Simulation summary

## Sn2Si3C4Ge (Imm2)
PBEsol results
volume: 14.1 Å³/atom

## RhSbS (P213, cubic)
HSE06 results
computed widest gap near the Fermi level: 1.552 eV
computed gap between filled and empty levels: 1.552 eV

## MgCu2SnSe4 (Pmn21, orthorhombic), (0 1 0) slab, thickness t = 14.0 Å
PBEsol results
computed band gap: 0.00 eV

## MnGa2S3Te (P1), Zn substituting for Ga (site 1 of 2), 1 in 10
SOGGA results
remark: doubtful: it includes the strain energy of another functional's geometry
substitution energy: 0.70 eV

## CrMoC (Ima2, orthorhombic)
PBEsol+DMFT results
computed band gap: 0.00 eV

## CuInSSe (I212121), Pb substituting for Cu, 1 in 8
HSE06 results
substitution energy: 2.05 eV

## Ba3NF3 (P21/m, monoclinic), (0 1 0) slab, thickness t = 10.0 Å
PBEsol results
ionization energy: 2.33 eV

## CrFe4Rh (F-43m, cubic), neutral Rh-site vacancy (VRh), 24-atom supercell
PBEsol results
remark: doubtful
density of states within about 0.4 eV of the Fermi level: 0.994 states/eV per atom
spin polarisation near the Fermi level: 2.18 %
net spin moment of the cell: 21.27 μB
largest spin moment on one atom: 2.262 μB

## ScPd2Cu (I4/mmm)
HSE06 results
density of states within about 0.2 eV of the Fermi level: 0.254 states/eV per atom
mean Fermi velocity: 8.213 10⁵ m/s

## Ti3AlC (R-3m, rhombohedral)
HSE06 results
density of states within about 0.4 eV of the Fermi level: 0.456 states/eV per atom

## TaWMo4Al2 (R-3m, rhombohedral)
r2SCAN results
density of states within about 0.4 eV of the Fermi level: 0.915 states/eV per atom

## Ti3Se4 (P63/m, hexagonal), Ga atom occupying a Ti lattice site (GaTi), 5.56% Ga-doped
r2SCAN results
density of states within about 0.4 eV of the Fermi level: 0.638 states/eV per atom

## Be2Zn5S4Se3 (R3m), I substituting for Se (site 1 of 3), 1 in 9
PBEsol results
substitution energy: 2.43 eV

## FeBi2 (I4/mcm), (101) surface, 6.5 Å film
PBEsol results
work function: 4.15 eV

## Sc3TaNb2C6 (C2/m, monoclinic), neutral C-site vacancy (VC) (site 2 of 2), 36-atom supercell
r2SCAN+SOC results
density of states within about 0.4 eV of the Fermi level: 0.197 states/eV per atom

## Ba4As (R-3m, rhombohedral), Rb atom occupying a Ba lattice site (RbBa) (12-fold site), 1 of 28 replaced
r2SCAN+SOC results
density of states within about 0.4 eV of the Fermi level: 1.024 states/eV per atom

## BaFeSi3 (I4mm), (100) surface, 12.7 Å film
HSE06 results
remark: doubtful
work function: 3.03 eV

## Mg4Pd9AuP4 (Cm, monoclinic), dopants far apart
r2SCAN results
remark: doubtful
interaction energy of the pair (negative for attraction): 0.714 eV

## Y2ScInN (P4/mmm, tetragonal)
LDA results
remark: doubtful: it includes the strain energy of another functional's geometry
energy of mixing from Sc3InN and Y3InN in the Pm-3m structure: 19.54 meV/atom

## Ir4Rh5Ni (P4/mmm, tetragonal), (1 1 0) slab, thickness t = 3.8 Å
HSE06 results
net magnetic moment: 0.77 μB/atom

## Fe4Co3 (I4/mmm, tetragonal)
r2SCAN results
density of states within about 0.4 eV of the Fermi level: 0.414 states/eV per atom
spin polarisation near the Fermi level: -37.10 %
largest spin moment on one atom: 3.082 μB

## Ta3Al2C (P4132, cubic), (0 0 1) slab, thickness t = 8.8 Å
PBEsol results
surface energy: 3.09 J/m2

## ordered Sc0.5In0.25Al0.25N (Cmmm, orthorhombic), Ca atom occupying a Sc lattice site (CaSc), 1 of 8 replaced
HSE06 results
computed widest gap near the Fermi level: 2.275 eV
computed gap between filled and empty levels: 0.000 eV

## Cr7Se8 (C2/m)
MS-PBEl results
density of states within about 0.4 eV of the Fermi level: 0.485 states/eV per atom
spin polarisation near the Fermi level: 9.41 %
largest spin moment on one atom: 3.445 μB

## Ti2Nb3MoSi2 (C2, monoclinic)
PBEsol results
density of states within about 0.4 eV of the Fermi level: 1.111 states/eV per atom
energy of mixing from Nb5MoSi2 and Ti5MoSi2 in the P-4m2 structure: 9.797 meV/atom

## YCuIn (P-62m, hexagonal), (10-10) slab, thickness t = 12.9 Å
PET-MAD-S 1.6 (machine-learned potential) results
surface energy: 1.42 J/m2

## SrCuMnSe3 (P21/m, monoclinic), (0 1 0) slab, thickness t = 3.9 Å
r2SCAN results
ionization energy: 5.02 eV

## InAl8 (I4/mmm), (100) surface, 13.2 Å film
PBEsol results
surface energy: 1.00 J/m2

## Cd5ZnS4Se2 (Pmm2, orthorhombic), neutral Zn antisite on the Cd site (ZnCd) (next to 3 S and 1 Se), relative to the pure elements, supercell of 24 atoms
r2SCAN+D3(BJ) results
formation energy: -0.19 eV

## SrZn3 (C2/m, monoclinic), Li atom occupying a Zn lattice site (LiZn) (site 3 of 3), 1 of 27 replaced
r2SCAN+D3(BJ) results
density of states within about 0.4 eV of the Fermi level: 0.450 states/eV per atom

## PdPtCu2 (P4/mmm, tetragonal)
HSE12s results
remark: doubtful: the average over energy may be far from the value at the Fermi level itself, and can even change the other way
density of states within about 0.4 eV of the Fermi level: 0.512 states/eV per atom

## CsRbO2Cl (Cm, monoclinic), (0 1 0) slab, thickness t = 7.3 Å
PBEsol results
remark: doubtful: the cells may differ in a second way, such as a distortion that only some of them made, so their differences needn't come from the stated change
density of states within about 0.2 eV of the Fermi level: 1.107 states/eV per atom